Relaxed structures from a DFT study of interstitial In near the interface of amorphous Al2O3 on amorphous InGa3Zn2O8

They can include metastable forms and reference structures, such as a clean host or a free molecule. Learned potentials proposed many of the starting structures, and made any amorphous part.

A periodic cell (Al104Ga60In21O316Zn40, charge +3), relaxed in HSE06:
541
Lattice="11 11 0 -11 11 0 0 0 25.3497" pbc="T T T"
Ga -2.623 3.91 0.236
O -3.108 9.378 0.224
O 7.838 9.353 0.216
Ga -2.656 14.891 0.197
O 0.287 9.912 0.284
O 0.238 20.904 0.268
In 2.524 3.913 0.415
In 2.531 14.906 0.404
O 5.582 7.209 0.663
Zn -3.42 11.319 0.703
Zn 7.451 11.274 0.652
Zn -7.429 11.699 0.667
Zn 3.591 11.695 0.669
O -5.203 7.192 0.88
Ga -1.397 9.086 0.92
Ga -5.458 16.248 0.928
Ga 5.562 16.239 0.928
Ga -1.445 20.076 0.928
Ga 3.465 7.351 0.965
Ga 3.294 18.32 1.003
O -2.023 5.465 1.148
O 3.69 5.477 1.133
O -2.087 16.456 1.124
O 3.701 16.495 1.085
In -0.006 6.193 1.217
O 1.537 7.726 1.169
O -5.189 14.197 1.198
O 5.79 14.161 1.199
In -0.075 17.172 1.197
O 1.435 18.721 1.177
O -2.009 2.833 1.613
O -2.013 13.824 1.58
O 0.352 0.98 1.736
Zn -0.06 2.878 1.665
O 3.305 10.124 1.734
O 0.363 12.006 1.743
O -8.03 13.316 1.675
O 2.975 13.318 1.675
Zn -0.062 13.888 1.653
O -7.75 10.162 1.763
Zn 1.463 9.697 1.879
Zn -9.592 9.76 1.873
O 8.974 10.522 2.146
O -1.999 10.535 2.151
O 6.267 11.33 2.198
O -4.681 11.356 2.186
O 0.774 4.484 2.328
O -1.105 7.792 2.316
O 0.733 15.499 2.338
O -1.133 18.773 2.329
Ga -4.939 13.091 2.602
Ga 6.049 13.077 2.613
O -7.088 7.834 2.695
Zn -2.71 17.41 2.733
O -4.986 5.451 2.77
Zn -2.666 6.397 2.771
O 3.95 7.833 2.758
O -5.001 16.53 2.766
Ga -5.363 7.273 3.096
O 7.252 8.002 3.092
Ga -0.691 11.387 3.124
Ga 10.285 11.376 3.119
O -3.705 7.975 3.207
Zn -2.309 14.656 3.239
Zn -2.332 3.647 3.281
Ga 5.625 7.295 3.323
Ga 3.888 9.889 3.438
Ga -7.166 9.905 3.459
In -3.697 9.992 3.462
In 7.308 10.006 3.468
Ga -8.175 13.011 3.451
Ga 2.836 13.014 3.452
O 0.397 9.845 3.587
O 0.363 20.832 3.597
O -6.338 13.541 3.84
O 0.972 6.737 3.885
Ga -0.268 8.087 3.939
O 4.664 13.522 3.865
Zn -6.226 15.569 3.855
Zn 4.813 15.559 3.91
O 1.012 17.743 3.926
Ga -0.259 19.058 3.944
O 7.278 13.397 3.964
O -3.723 13.453 3.959
Ga 1.283 4.837 4.062
O 2.9 11.352 4.135
Ga 1.275 15.836 4.062
O -8.155 11.371 4.176
O -0.979 1.809 4.289
O -2.268 5.209 4.306
Zn 2.814 7.151 4.282
O -0.987 12.832 4.282
O -2.259 16.23 4.255
Zn 2.895 18.119 4.288
O -5.579 9.806 4.368
O 5.44 9.776 4.403
O 1.777 2.979 4.564
O 1.749 13.933 4.573
O 3.141 5.226 4.688
O 3.122 16.161 4.659
O -5.918 7.202 5.012
O -8.034 8.921 5.003
O 2.984 8.911 5.04
O 8.625 10.644 4.982
O -2.376 10.674 4.959
Zn -9.417 10.295 5.12
Zn 1.624 10.328 5.092
O 5.196 7.233 5.164
Ga -2.668 12.519 5.213
Ga 8.337 12.491 5.227
Ga -5.472 13.464 5.52
O -0.904 8.047 5.633
Ga 5.519 13.422 5.551
O 5.937 15.226 5.626
O -5.068 15.278 5.589
O -0.912 18.997 5.643
Zn -0.271 2.934 5.823
O 0.567 4.717 5.817
Zn -0.245 13.906 5.82
O 0.563 15.7 5.814
Ga -6.347 8.836 5.889
Ga 4.643 8.85 5.946
O -4.319 12.187 6.149
In -3.137 15.956 6.12
In -3.154 4.956 6.199
O 6.688 12.157 6.185
Zn 4.885 16.881 6.344
Zn 4.849 5.846 6.382
O -2.199 2.838 6.5
In 2.479 3.864 6.484
O -2.213 13.87 6.506
In 2.505 14.858 6.462
Zn -0.233 6.347 6.561
Zn -0.194 17.329 6.562
In -1.865 9.565 6.682
In 9.196 9.553 6.711
O 0.676 10.349 6.723
O 4.071 13.388 6.732
O -6.902 13.474 6.714
O 0.595 21.218 6.745
O -6.414 10.408 6.962
O 4.618 10.362 7.048
O -3.859 9.155 7.228
O 7.182 9.125 7.277
Ga -4.653 10.796 7.346
O 0.992 2.494 7.421
Ga 6.393 10.775 7.404
O -1.787 16.729 7.426
O -1.771 5.713 7.457
O 1.329 7.098 7.464
O 0.996 13.517 7.458
O -4.632 6.008 7.595
O 1.315 17.994 7.63
O -6.711 8.011 7.705
Zn -9.533 11.612 7.719
Zn 1.612 11.677 7.706
O 3.723 16.052 7.698
O -4.643 16.946 7.656
O 3.672 5.1 7.763
O 4.282 7.965 7.842
Ga 0.9 8.804 7.774
Ga 0.885 19.711 7.872
O 8.863 11.226 8.093
O -2.118 11.268 8.069
Ga -6.552 12.841 8.392
Ga 4.488 12.867 8.436
O -0.847 8.881 8.458
In -2.953 13.196 8.476
In 8.051 13.193 8.461
Zn 2.841 6.736 8.618
Ga -7.09 9.726 8.618
Zn 3.012 17.706 8.606
O -0.866 19.83 8.57
In -4.751 7.785 8.741
In 6.277 7.772 8.721
Ga 3.928 9.698 8.713
O -4.866 12.114 8.697
O 6.146 12.094 8.743
O -7.859 11.665 8.79
Ga -5.617 15.738 8.848
O 3.188 11.681 8.881
Ga 5.467 15.796 8.865
O -3.862 3.967 9.006
O -8.88 9.393 8.988
O 2.107 9.411 8.984
O -3.923 14.921 9.125
Zn -2.378 16.144 9.094
Ga 0.37 2.731 9.173
Zn -2.189 5.136 9.221
Ga 0.356 13.752 9.197
O -1.338 3.208 9.538
O 0.299 0.837 9.588
O -5.485 9.628 9.613
O -6.537 14.22 9.601
O -1.348 14.292 9.572
O 5.552 9.585 9.682
O 0.27 11.897 9.711
O 4.522 14.243 9.653
Ga -1.377 10.94 9.758
Ga 9.62 10.938 9.797
O 1.594 3.924 9.872
O -6.064 6.254 9.905
O -3.12 7.186 9.91
Ga -1.424 7.871 9.876
O -3.085 18.038 9.945
O 1.636 14.848 9.959
Ga -1.456 18.922 10.041
O 5.173 6.063 10.152
O -0.747 6.239 10.303
Zn -9.018 11.037 10.303
Zn 1.947 11.025 10.332
Zn -4.692 11.199 10.533
Zn 6.324 11.182 10.594
O -2.744 12.031 10.556
O 8.232 12.011 10.555
O 2.406 6.855 10.727
O -0.611 17.461 10.738
Ga 3.106 3.311 10.803
O 2.458 17.944 10.762
O -1.221 9.465 10.938
Ga 3.164 14.212 10.862
O -1.309 20.491 11.08
In 0.803 5.332 11.235
O -7.933 9.863 11.34
In 1.154 16.409 11.259
Zn -4.161 16.888 11.267
O 2.993 9.806 11.375
O -8.486 12.717 11.483
In -1.857 2.571 11.647
O 2.488 12.655 11.576
Zn -3.244 6.308 11.715
Ga 4.123 6.409 11.747
In -1.819 13.61 11.668
Ga 4.345 17.428 11.665
Ga 2.171 8.338 11.968
O -5.632 11.988 12.035
O 3.475 15.649 12.044
Ga 2.329 19.389 12.001
O -0.026 3.389 12.13
O -2.78 4.452 12.126
O 3.433 4.626 12.063
O 5.384 11.935 12.133
O -0.29 15.001 12.163
O -3.024 15.541 12.155
O -0.467 0.705 12.418
O -4.99 6.929 12.359
O 5.836 7.01 12.429
In -1.488 16.925 12.549
Zn 3.737 11.069 12.62
Zn -7.279 11.185 12.56
Ga 1.131 1.551 12.725
Ga -1.207 9.069 12.766
O -0.652 12.199 12.792
Ga -0.582 20.899 12.809
O -2.58 7.86 12.903
O 0.545 8.257 12.915
Ga 1.168 12.405 12.904
O -7.443 7.511 13.056
O 3.319 7.46 13.124
O 0.744 19.535 13.055
O 0.647 5.563 13.291
Ga -4.837 12.803 13.417
O 0.566 16.889 13.365
Ga -4.322 8.258 13.507
O -8.979 11.065 13.534
Ga 6.296 12.753 13.467
O 2.007 10.954 13.623
O 8.174 12.892 13.587
O -2.975 13.187 13.602
O -5.122 14.6 13.624
O -2.546 18.274 13.649
Ga 6.7 8.069 13.683
O 6.103 14.576 13.68
Zn 4.04 4.139 13.807
Al -3.153 4.171 13.819
O -4.452 10.055 13.802
Zn 4.243 15.157 13.75
Al 0.117 3.994 13.899
O 6.608 9.885 13.892
O 1.395 13.862 13.926
Al -3.369 15.057 13.909
Al 0.21 15.177 13.971
O 1.303 2.692 14.081
Al 0.683 7.017 14.23
O -1.306 10.083 14.3
Al 0.781 18.304 14.424
O 9.721 10.123 14.506
Ga -1.57 12.007 14.539
O -1.524 15.325 14.515
O -1.523 3.963 14.603
O -3.498 5.66 14.77
Al -7.165 7.544 14.871
Ga 9.29 11.933 14.857
Al 3.654 7.503 14.953
O -3.729 16.41 15.007
O 4.264 16.713 15.007
O 4.085 5.684 15.068
O -5.196 7.642 15.109
O -7.541 9.342 15.133
O 5.547 12.311 15.149
O -5.479 12.367 15.144
O -0.732 7.3 15.206
O 5.704 7.557 15.21
O 3.388 9.293 15.212
Al -8.918 10.485 15.173
O 1.98 6.804 15.345
Al 2.046 10.46 15.319
Al -4.511 10.852 15.345
O 2.188 17.868 15.302
Al 6.429 10.736 15.401
O -0.605 18.34 15.444
O 3.239 3.406 15.54
O 3.354 14.447 15.482
Al -2.27 17.545 15.498
Al -5.086 5.815 15.657
O -0.498 13.108 15.705
O 0.916 15.395 15.717
O 0.756 4.264 15.821
Al 5.699 5.793 15.814
Al -2.252 6.527 15.775
Al -1.066 9.028 15.75
Al 1.518 13.611 15.768
Al 2.624 16.177 15.843
O -0.488 1.894 15.93
Al 1.495 2.492 15.853
Al 2.448 5.119 15.884
O -2.902 11.417 15.885
O 2.247 12.04 16.049
Al -1.056 19.997 16.034
O 0.747 20.619 16.005
O -2.69 8.28 16.109
O 0.582 9.7 16.084
O 7.986 11.315 16.063
O -8.69 11.946 16.095
O -2.742 19.219 16.137
Al -6.249 13.691 16.217
Al 4.83 13.687 16.187
Al -1.155 3.578 16.414
Al -1.274 14.662 16.377
O 5.871 15.135 16.481
O 5.717 9.744 16.63
O -5.207 9.824 16.561
O -5.304 15.13 16.633
Al -4.357 8.247 16.768
Al 6.631 8.194 16.84
Al -6.87 9.377 16.792
O -1.968 5.183 16.924
Al 4.062 9.307 16.91
O -2.932 13.938 16.858
O -2.004 16.285 16.883
O 3.98 7.577 17.039
O -6.862 7.654 17.03
O 8.145 13.85 16.996
O -4.213 6.403 17.166
Al -3.676 15.529 17.318
O -4.381 17.382 17.302
Al -3.619 4.402 17.392
Al -2.985 12.279 17.458
O 2.554 5.261 17.622
O 2.803 10.238 17.563
Al 7.971 12.214 17.602
O 2.672 16.326 17.591
O -8.051 10.188 17.679
O -6.657 12.898 17.689
O 4.341 12.958 17.674
O 1.573 13.67 17.742
O 1.59 2.578 17.782
Al 1.064 9.645 17.848
Al 1.201 20.622 17.755
Al 2.686 12.072 17.919
Al -8.27 12.014 17.956
O -0.696 14.503 18.138
O -0.741 20.148 18.059
O -0.604 3.497 18.227
Al 2.817 6.926 18.175
Al 2.945 17.999 18.157
O 1.47 18.959 18.226
O 1.424 7.973 18.267
O -0.717 9.164 18.321
O -4.385 11.653 18.333
Al 1.23 4.326 18.434
O 6.554 11.618 18.415
Al 1.341 15.389 18.397
O -4.075 8.547 18.493
O 9.447 11.846 18.494
O -1.585 11.888 18.468
Al -0.005 1.816 18.554
O 6.933 8.529 18.563
O -10.025 11.214 18.575
O 0.936 11.306 18.584
Al -0.036 12.891 18.56
O 0.213 16.721 18.591
O 0.192 5.751 18.672
Al -1.467 16.075 18.947
Al -1.463 5.077 19.007
Al -3.679 6.846 18.959
Al -0.208 7.475 19.036
Al -3.661 17.823 19.002
Al -0.163 18.429 18.955
O -3.416 4.778 19.101
O -1.944 6.864 19.102
O -3.407 15.799 19.076
O -1.908 17.878 19.12
Al 5.165 12.538 19.238
Al -5.803 12.572 19.23
Al 9.563 10.277 19.337
Al -4.543 10.09 19.391
Al -1.488 10.346 19.403
O 4.673 9.37 19.509
Al 6.42 9.995 19.555
O -6.187 9.365 19.66
O -7.561 11.946 19.709
O 3.409 11.942 19.664
O 3.524 6.763 19.762
O 3.54 17.817 19.783
O 1.969 4.238 20.113
O -4.969 6.438 20.099
O -4.963 13.912 20.141
O 2.021 15.277 20.091
O 6.037 6.448 20.158
O 8.085 10.22 20.232
O 0.549 12.988 20.248
O 6.006 13.904 20.159
O 0.569 1.899 20.253
O -2.984 10.125 20.254
Al 4.929 7.848 20.532
Al -9.89 11.148 20.471
Al 1.046 11.229 20.49
Al -4.785 15.694 20.533
O -8.782 9.735 20.615
O 2.107 9.77 20.579
O -5.234 11.473 20.625
Al 6.214 15.696 20.552
O -1.145 4.704 20.718
O 0.226 7.505 20.75
Al -6.001 7.847 20.65
Al -7.115 10.488 20.698
Al 3.803 10.46 20.665
O 5.703 11.45 20.666
O -1.123 15.698 20.669
O 0.288 18.496 20.667
O -0.431 21.304 20.749
O -0.523 10.462 20.829
Al 3.024 5.493 20.858
Al 3.044 16.539 20.867
Al 1.401 3.009 21.277
O 6.311 8.813 21.313
Al 1.413 14.071 21.266
O 4.443 4.585 21.406
Al 1.772 8.181 21.541
Al -4.354 12.816 21.49
Al 6.638 12.79 21.493
O 4.468 15.649 21.451
Al 0.124 16.837 21.538
Al 1.816 19.152 21.543
Al 0.133 5.815 21.579
O -4.663 8.58 21.635
O 3.67 8.26 21.822
O 1.892 6.283 21.943
O -7.308 8.156 21.913
Al -3.309 9.575 21.912
Al 7.712 9.651 21.864
O -2.673 13.341 21.964
O 8.312 13.372 21.957
O -3.733 15.865 22.024
O 1.877 17.268 21.951
O -3.75 4.9 22.053
Al -2.049 15.21 22.13
Al -2.077 4.211 22.16
O -9.901 11.41 22.265
O 1.085 11.475 22.281
O -8.224 13.427 22.278
O 2.781 13.48 22.267
O 0.53 3.995 22.407
O 0.51 15.019 22.398
O -6.992 10.908 22.51
O 3.952 10.934 22.482
Al -0.295 10.228 22.612
Al -0.288 21.194 22.571
O -1.809 9.067 22.721
Al -6.788 14.376 22.673
Al 4.229 14.399 22.682
O -1.834 20.079 22.694
O -1.125 6.007 22.824
O 7.185 11.151 22.82
O -1.147 17.046 22.757
O -3.82 11.104 22.861
O -5.299 13.448 22.855
O 5.697 13.436 22.86
O 0.907 8.884 23.045
O 0.882 19.837 23.033
Al -8.432 11.801 23.052
Al 2.558 11.855 23.052
O 5.088 6.446 23.345
Al 4.268 7.945 23.429
Al -4.364 16.771 23.413
Al -4.341 5.787 23.474
Al -1.657 7.484 23.548
Al -6.712 7.931 23.527
Al 5.444 10.844 23.47
Al -2.479 12.375 23.459
Al 8.547 12.431 23.465
Al -1.688 18.492 23.517
O -5.906 6.42 23.609
Al -5.534 10.802 23.556
O 10.026 11.498 23.848
O -1.682 3.706 23.935
O -0.981 11.496 23.895
O -1.678 14.764 23.924
O -3.324 7.127 24.037
O 5.494 9.155 24.02
O -3.367 18.136 23.971
Al 0.082 3.97 24.069
Al 0.084 14.978 24.064
O -5.535 9.146 24.197
O -6.892 14.497 24.43
O 4.119 14.477 24.439
O 2.972 8.052 24.614
O -8.868 11.539 24.698
O 2.153 11.573 24.703
O 2.935 19.054 24.66
O -4.282 4.581 24.84
Al 1.141 8.419 24.776
Al -5.246 13.595 24.769
Al 5.77 13.578 24.778
O -4.322 15.607 24.81
Al 1.085 19.413 24.775
O 5.19 11.837 24.906
O -5.836 11.873 24.918
O -3.421 12.93 24.863
O 7.579 12.908 24.874
O 0.973 5.152 25.003
O -0.635 7.719 24.984
Al 6.632 8.203 25.004
O 0.97 16.16 25.009
O -0.699 18.714 24.975
O 0.556 2.599 25.076
Al -4.316 8.19 25.086
O 0.567 13.611 25.069
Al 0.422 0.76 25.206
Al 0.446 11.769 25.229
